| Compound | Symmetry | System | Functional | Remark | Result | experiment |
|---|---|---|---|---|---|---|
| Pr<sub>16</sub>K<sub>18</sub>Se<sub>3</sub>S<sub>32</sub> | P2 | - | r2SCAN+rVV10 | - | shear modulus G 26 GPa; modulus of elasticity in tension 65 GPa | - |
| neodymium oxytungstate | P2<sub>1</sub>2<sub>1</sub>2<sub>1</sub> | - | r2SCAN+U | - | mass density 7.10 g/cm^3 | Nd2WO6 (monoclinic, scheelite-related, C2/c): density 7.55 g/cm³ (single crystal, X-ray density, X-ray diffraction) |
| Mn2AlB2 MAB phase | Cmmm | (010) surface | DFT (PBEsol) | - | specific surface energy 2.66 J m⁻² | - |
| Mo<sub>2</sub>Si | P6<sub>2</sub>22 | - | DFT (PBEsol) | - | magnetization M 0.00 μB per atom | - |
| CoKO<sub>2</sub> | Pbca | - | r2SCAN+U+rVV10 | - | incompressibility 61 GPa | - |
| Pb2MoO4 | P21/c | - | r2SCAN+U | - | magnetization M 0.29 μB per atom | - |
| VSc<sub>2</sub>C<sub>2</sub>(0001) surface | P-3m1 | - | r2SCAN meta-GGA | - | specific surface energy 1.28 J m⁻² | - |
| silicon(IV) selenide | Ibam | wavelength: 248, thickness: 2000, diameter: 50, bias: 3, gap: HSE06, bands: semilocal | a photodiode's simulation (drift-diffusion, with HSE06's gap and AMSET on r2SCAN's bands) | - | photodiode 3 dB bandwidth 3.10 GHz; QE at 248 nm 100 %; bandwidth-efficiency product (BEP) 3.10 GHz; photocurrent density at saturation 121.8 A/cm² | - |
| Pb2WO5 | C2/m | - | r2SCAN+U | - | average volume per atom 17.6 Å³ per atom | - |
| Al<sub>2</sub>Re | I4/mmm | - | r2SCAN meta-GGA | - | largest site-resolved magnetic moment 0.49 μB; μ_0M_s 0.23 T; absolute value of the spin polarization at E<sub>F</sub> 54 % | - |
| HfSc<sub>3</sub>N<sub>4</sub> | Pm-3m | - | r2SCAN meta-GGA | - | E<sub>f</sub> -2.18 eV/atom | - |
| As$_{2}$CuYZn | P3m1, No. 156 | temperature: 900, bands: hse06, carriers: electrons, doping: 19 | phonons at Γ and the response to a field (r2SCAN) | - | static dielectric constant ε<sub>s</sub> (AMSET input) 26.9; effective polar optical phonon energy 27 meV | - |
| ZnMg<sub>3</sub>O<sub>4</sub> | Pm-3m | - | strained cells' stresses (r2SCAN) | - | longitudinal modulus used as AMSET input 331 GPa | - |
| Ga7GeO12 | R-3 | - | r2SCAN meta-GGA | - | magnetization M 0.00 μB per atom | - |
| Bi<sub>4</sub>As<sub>2</sub>S<sub>3</sub> | P-3m1 | - | HSE06+D3 | - | E<sub>f</sub> -0.19 eV/atom | - |
| LiCm<sub>7</sub>O<sub>12</sub> | R-3 | - | r2SCAN meta-GGA | - | E<sub>f</sub> -3.25 eV/atom | - |
| YScTe6 | Amm2 | - | DFT (PBEsol) | - | E<sub>f</sub> -0.85 eV/atom | - |
| BePt<sub>9</sub>Ir<sub>7</sub>Si<sub>7</sub> | R3m | - | r2SCAN meta-GGA | - | shear modulus G 87 GPa; modulus of elasticity in tension 233 GPa | - |
| AlK<sub>5</sub>O<sub>4</sub> | Pbca | - | HSE06 hybrid DFT | - | computed bandgap 3.94 eV | - |
| BaPt(CN)4 | P4/mcc | - | rev-vdW-DF2 | - | magnetization M 0.00 μB per atom | - |
| Ge2ON2 | Imm2 | - | a calculation of effective masses (r2SCAN on HSE06's structure, without spin-orbit coupling) | - | electron density-of-states effective mass 0.33 m₀; density of states effective mass of holes m<sub>dh</sub> 1.75 m₀; avg. m<sub>h</sub>* 1.57 m₀; minimum energy separation to the next conduction band for states near the CBM 1.50 eV; effective electron mass m<sub>n</sub>* in the direction of lowest mass 0.28 m₀; heaviest principal electron mass 0.38 m₀ | - |
| Ge<sub>5</sub>Te<sub>4</sub>Se | R3m | - | r2SCAN+rVV10 | - | average volume per atom 26.3 Å³ per atom | - |
| BeZnP<sub>2</sub>ON<sub>4</sub>(041) surface | Cmc2<sub>1</sub> | - | r2SCAN meta-GGA | may be polar | specific surface energy 1.80 J m⁻² | - |
| Ti<sub>3</sub>HfLa<sub>2</sub>Ba<sub>2</sub>O<sub>10</sub>N<sub>2</sub>(1-11) surface | P1 | - | r2SCAN meta-GGA | - | specific surface energy 1.30 J m⁻² | - |